Computed values

With r2SCAN meta-GGA, we obtain for UIr2Be2 in I4/mmm a cell volume per atom of 14.7 Å3/atom.

Calculations on Hf2W3Fe in P6_3/mmc with r2SCAN meta-GGA yield a ΔHf of -0.09 eV/atom.

With DFT (PBE), we obtain for Ti2VB2 in P4/mbm a cell volume per atom of 11.2 Å3/atom.

With DFT (PBE), we obtain for GdInBi in P4/nmm a ΔHf of -0.54 eV/atom.

Calculations on vacancy-ordered double perovskite Rb2PtBr6 in Fm-3m with DD-r²SCANH with spin-orbit coupling yield a theoretical Eg of 2.89 eV.

With rev-vdW-DF2, we obtain for AlTe in P63/mmc a net magnetization of 0.00 Bohr magnetons per atom.

With r2SCAN meta-GGA, we obtain for UIrO6 in R-3 a ΔHf of -1.85 eV/atom.

Calculations on Cs2LiCr3F12 in R-3m with r²SCAN+U yield a ΔHf of -3.13 eV/atom.

Calculations on Ca4Ta2O9 in P3 with r2SCAN meta-GGA yield a D_calc of 5.57 g/cc, an E_hull (compound itself excluded from the hull) of 54 meV per atom and an E_coh per atom of 6.61 eV/atom.

Calculations on Mg2NiSn in P6_3/mmc with DFT (PBE) yield a ΔHf of -0.06 eV/atom.

Calculations on CuCo2S4 in Fd-3m with r2SCAN meta-GGA yield a D_calc of 4.91 g/cc, an E_hull (compound itself excluded from the hull) of -43 meV per atom, an E_coh per atom of 4.11 eV/atom and a total density of states (TDOS) at EF of 0.58 per eV per atom. Experiment gives it a density of 4.83 g/cm³ (carrollite).

Calculations on ordered ZrBr1.5Cl0.5 in Pm with r²SCAN+rVV10 yield a ΔHf of -1.62 eV/atom.

Calculations on K2Mn5Sb4 in P-4m2 with r2SCAN meta-GGA yield a site magnetic moment (max.) of 4.38 μ_B, a saturation magnetisation μ_0M_s of 0.19 T and an energy by which FM order is favored over the best competing order of -274 meV per magnetic atom.

Calculations on Li2NiO2 in P-3m1 with r2SCAN meta-GGA yield a site magnetic moment (max.) of 1.63 μ_B, a saturation magnetisation μ_0M_s of 0.00 T and an energy by which FM order is favored over the best competing order of -1 meV per magnetic atom.

Calculations on CaMg4CdP4 in P-3m1 with HSE06 hybrid DFT yield a theoretical direct gap Eg^dir of 2.41 eV.

With DFT (PBE), we obtain for U3Bi2N2 in I4/mmm a ΔHf of -0.75 eV/atom.

With r²SCAN+U+rVV10, we obtain for Ni4CrCl10 in P-1 a current spin polarization along the optimal direction of 0.0 %, a maximum altermagnetic spin splitting of 0.00 eV and an average altermagnetic spin splitting of 0.000 eV.

Calculations on Ba3CuO5 in I4/mcm with r2SCAN meta-GGA yield a net magnetization of 0.33 Bohr magnetons per atom.

With HSE06 hybrid DFT, we obtain for TiGeO4 in I4_1md a theoretical Eg of 3.16 eV.

Calculations on NaNiAsO4 in R-3 with r²SCAN+U yield a net magnetization of 0.00 Bohr magnetons per atom.

With r2SCAN meta-GGA, we obtain for Mn2Ni4InSn in I4_1/amd a theoretical Eg of 0.00 eV.

Calculations on La10Te9 in R-3m with r²SCAN+rVV10 yield a ΔHf of -1.71 eV/atom.

Calculations on Pb2AsO3Cl in R3 with HSE06+D3 yield a theoretical Eg of 3.22 eV.

Calculations on Ba3Eu2O5Br in Pmmm with r²SCAN+rVV10 yield a ΔHf of -2.93 eV/atom.

With DFT (PBE), we obtain for Rb3AuTe2 in R-3c a theoretical Eg of 1.97 eV.

With r²SCAN+U, we obtain for Cs5Co2O6(O2) in C2/m a ΔHf of -1.28 eV/atom.

Calculations on Ta2Ni in I4/mmm with DFT (PBE) yield a net magnetization of 0.00 Bohr magnetons per atom.

Calculations on ZrFeSb in Pnma with DFT (PBE) yield a net magnetization of 0.00 Bohr magnetons per atom.

Calculations on Na2SiB3 in R-3m with DFT (PBE) yield a theoretical direct gap Eg^dir of 1.19 eV.

With r2SCAN meta-GGA, we obtain for GdVWO6 in Pc a ΔHf of -2.81 eV/atom.

Calculations on Ti2Ta7O9 in C2/m with DFT (PBE) yield a D_calc of 11.24 g/cc, an E_hull (compound itself excluded from the hull) of 45 meV per atom, an E_coh per atom of 7.42 eV/atom and a total density of states (TDOS) at EF of 0.26 per eV per atom.

With r2SCAN meta-GGA, we obtain for Cs4PdPb4 in I-4 a ΔHf of -0.34 eV/atom.